Simulation summary

Q: What does r2SCAN meta-GGA give for monoclinic Gd₂MgB₄O₁₀ (space group P2₁/c)?
A: The largest atomic moment is 6.85 μB, the magnetisation is 0.00 T and the lead of parallel spins over the best other order is -2 meV per magnetic atom.

Q: What does r2SCAN meta-GGA give for tetragonal Fe₂₆Pt₃ (space group I4/mmm) (remark: the magnetic order is undecided)?
A: The largest atomic moment is 3.11 μB, the magnetisation is 2.33 T, the size of the spin polarisation at Fermi level is 62 % and the lead of parallel spins over the best other order is 1 meV per magnetic atom.

Task: estimate the r2SCAN meta-GGA result for hexagonal Sc₃Sn (space group P6₃/mmc).
Answer: largest atomic moment 0.57 μB, magnetisation 0.30 T, size of the spin polarisation at Fermi level 22 % and lead of parallel spins over the best other order 24 meV per magnetic atom

Q: What does r2SCAN meta-GGA give for hexagonal NaSr₅Mn₆O₁₈ (space group P6₃/mcm)?
A: The largest atomic moment is 2.31 μB, the magnetisation is 0.00 T, the size of the spin polarisation at Fermi level is 0.00 % and the lead of parallel spins over the best other order is -83 meV per magnetic atom.

Q: What does r2SCAN meta-GGA give for tetragonal SrCo₄Si₂ (space group P4/nmm) (remark: the magnetic order is undecided)?
A: The largest atomic moment is 1.90 μB, the magnetisation is 0.00 T, the size of the spin polarisation at Fermi level is 0.00 % and the lead of parallel spins over the best other order is -1 meV per magnetic atom.

Task: estimate the r2SCAN meta-GGA result for rhombohedral Ta₂FeAl₃ (space group R-3m).
Answer: largest atomic moment 2.33 μB, magnetisation 0.33 T, size of the spin polarisation at Fermi level 26 % and lead of parallel spins over the best other order 28 meV per magnetic atom

Task: estimate the r2SCAN meta-GGA result for triclinic Mn₁₁Fe₂Co₂₅ (space group P-1).
Answer: largest atomic moment 3.35 μB, magnetisation 2.34 T, size of the spin polarisation at Fermi level 42 % and lead of parallel spins over the best other order 27 meV per magnetic atom

Q: What does r2SCAN meta-GGA give for MnCo4Pt3 (space group R-3m)?
A: The largest atomic moment is 3.88 μB, the magnetisation is 1.38 T, the size of the spin polarisation at Fermi level is 47 % and the lead of parallel spins over the best other order is 19 meV per magnetic atom.

Q: What does r²SCAN+U give for BaNiO3 (space group R-3m)?
A: The largest atomic moment is 1.41 μB, the magnetisation is 0.00 T, the size of the spin polarisation at Fermi level is 100 % and the lead of parallel spins over the best other order is 6.3 meV per magnetic atom.

Q: What does r²SCAN+rVV10 give for monoclinic Tl₆HgMoP₈O₁₆F₁₆ (space group C2/m) (remark: the magnetic order is undecided)?
A: The largest atomic moment is 2.24 μB, the magnetisation is 0.06 T and the lead of parallel spins over the best other order is 0.0 meV per magnetic atom.

Q: What does r²SCAN+U+rVV10 give for triclinic LiCa₂Mg₁₂Ni₄AlO₂₀ (space group P-1)?
A: The largest atomic moment is 1.65 μB, the magnetisation is 0.00 T and the lead of parallel spins over the best other order is -107 meV per magnetic atom.

Task: estimate the r2SCAN meta-GGA result for triclinic MnAl₃₀GeO₄₈ (space group P1) (remark: the magnetic order is undecided).
Answer: largest atomic moment 4.01 μB

Q: What does r²SCAN+rVV10 give for CdMn2FeTe4 (space group I-42m) (remark: the magnetic order is undecided)?
A: The largest atomic moment is 4.33 μB and the magnetisation is 0.00 T.

Q: What does r²SCAN+U give for rhombohedral Sc₃MoO₆ (space group R-3)?
A: The largest atomic moment is 1.74 μB, the magnetisation is 0.00 T and the lead of parallel spins over the best other order is -2 meV per magnetic atom.

Task: estimate the r²SCAN+U result for monoclinic AgFeMo₂O₈ (space group C2/c).
Answer: largest atomic moment 4.01 μB, magnetisation 0.00 T and lead of parallel spins over the best other order -4 meV per magnetic atom

Task: estimate the r2SCAN meta-GGA result for orthorhombic Cu₅MnSe₄ (space group Imma).
Answer: largest atomic moment 4.10 μB, magnetisation 0.25 T, size of the spin polarisation at Fermi level 98 % and lead of parallel spins over the best other order 39 meV per magnetic atom

Q: What does r2SCAN meta-GGA give for trigonal CoNi₂Ga₃ (space group P-3m1)?
A: The largest atomic moment is 1.26 μB, the magnetisation is 0.00 T, the size of the spin polarisation at Fermi level is 0.00 % and the lead of parallel spins over the best other order is -9 meV per magnetic atom.

Task: estimate the r2SCAN meta-GGA result for tetragonal La₂InO₂ (space group I4/mmm).
Answer: largest atomic moment 0.65 μB, magnetisation 0.00 T and lead of parallel spins over the best other order -32 meV per magnetic atom

Task: estimate the r²SCAN+U result for triclinic FeAlSi₄O₁₁ (space group P1).
Answer: largest atomic moment 3.70 μB, magnetisation 0.00 T and lead of parallel spins over the best other order -4 meV per magnetic atom

Q: What does r2SCAN meta-GGA give for orthorhombic BaCa₂Ru₂O₇ (space group Cmc2₁) (remark: the magnetic order is undecided)?
A: The largest atomic moment is 1.10 μB, the magnetisation is 0.30 T, the size of the spin polarisation at Fermi level is 100 % and the lead of parallel spins over the best other order is 0.0 meV per magnetic atom.

Task: estimate the r²SCAN+U result for tetragonal Ni₃As₄O₈ (space group P-42₁c).
Answer: largest atomic moment 1.68 μB, magnetisation 0.00 T and lead of parallel spins over the best other order -7 meV per magnetic atom

Task: estimate the r2SCAN meta-GGA result for tetragonal TiFe₄Co₄ (space group I4/mmm).
Answer: largest atomic moment 2.89 μB, magnetisation 1.86 T, size of the spin polarisation at Fermi level 37 % and lead of parallel spins over the best other order 207 meV per magnetic atom

Task: estimate the r2SCAN meta-GGA result for orthorhombic VNiRh (space group Imm2).
Answer: largest atomic moment 0.34 μB, magnetisation 0.00 T, size of the spin polarisation at Fermi level 0.00 % and lead of parallel spins over the best other order -6 meV per magnetic atom

Task: estimate the r2SCAN meta-GGA result for AlWO4 (space group I41md).
Answer: largest atomic moment 0.40 μB, magnetisation 0.00 T and lead of parallel spins over the best other order -9 meV per magnetic atom